According to WC, the sodium copper sulfide NaCu4S4 (#164) has a DOS within ~0.4 eV of EF of 0.256 states/eV per atom.
When MnSe2 (cubic, Pa-3) is measured, the ordered moment is 5 μB (for Mn, 4.2 K). According to r2SCAN, the manganese selenide MnSe2 (#205) has a DOS within ~0.4 eV of EF of 0.567 states/eV per atom, a spin polarisation in the vicinity of the Fermi level of -11.36 % and a highest spin magnetic moment among all atomic sites of 3.275 μ_B.
According to GFN1-xTB (tight binding), an In atom occupying a Nb lattice site (InNb) (site 2 of 2) in niobium tungsten molybdenum sulfide Nb2WMoS8 (#25) (substituted fraction x = 1/4) (remark: doubtful: it relaxed to a cell whose proportions differ from the given one's by over 8%) has a DOS within ~0.4 eV of EF of 0.518 states/eV per atom.
At the RPBE level, the hafnium niobium nitride HfNbN2 (#123) (remark: doubtful) shows a DOS within ~0.4 eV of EF of 0.458 states/eV per atom.
At the PBEsol level, the neutral Zr vacancy (VZr) (site 1 of 3) in Zr6C5N (#164) (supercell of 36 atoms) shows a DOS within ~0.4 eV of EF of 0.207 states/eV per atom.
According to AM05, alpha-WSi2 (at a (001) biaxial strain of -0.5%) has a DOS within ~0.4 eV of EF of 0.129 states/eV per atom.
According to LDA, TaW3S6Te2 (P3m1) (remark: doubtful) has a DOS within ~0.4 eV of EF of 0.259 states/eV per atom.
According to rev-vdW-DF2, the titanium molybdenum sulfide TiMoS4 (#187) has a DOS within ~0.4 eV of EF of 0.214 states/eV per atom.
According to LDA, a neutral Al vacancy (site 5 of 5) in GaAl5PAs5 (P3m1) (36-atom cell) has a DOS within ~0.4 eV of EF of 0.360 states/eV per atom.
According to PBE, Heusler TiAlRu2 (remark: doubtful: the average over energy may be far from the value at the Fermi level itself, and can even change the other way) has a DOS within ~0.4 eV of EF of 0.728 states/eV per atom.
At the revPBE level, the tantalum tin selenide TaSnSe4 (#164) shows a DOS within ~0.4 eV of EF of 0.309 states/eV per atom.
According to AM05, a Nb atom occupying a Mo lattice site (NbMo) in tungsten molybdenum carbide WMo2C3 (#187) (25% Nb-doped) has a DOS within ~0.4 eV of EF of 0.299 states/eV per atom.
According to PBE, Sr5Sb2PO12 (P-1) has a DOS within ~0.4 eV of EF of 0.095 states/eV per atom.
According to PBEsol, TiW4Ru5 (P4/mmm) has a DOS within ~0.4 eV of EF of 0.849 states/eV per atom.
At the LDA level, Nb3Au intermetallic (#223) shows a DOS within ~0.4 eV of EF of 1.144 states/eV per atom.
At the r2SCAN+D3(BJ)-ATM level, an O atom occupying a C lattice site (OC) in Ti5C2N3 (#12) (substituted fraction x = 1/6) shows a DOS within ~0.4 eV of EF of 0.334 states/eV per atom.